Calculated properties

triclinic FeCo$_{2}$PdB$_{4}$ in P-1; r²SCAN (remark: doubtful: it includes the strain energy of another functional's geometry); energy of mixing from CoPdB2 and FeCoB2 in the P21/c structure 16.98 meV/atom
triclinic FeCo$_{4}$Pd$_{3}$B$_{8}$ in P1; r²SCAN (remark: doubtful: it includes the strain energy of another functional's geometry); energy of mixing from CoPdB2 and FeCoB2 in the P21/c structure 2.137 meV/atom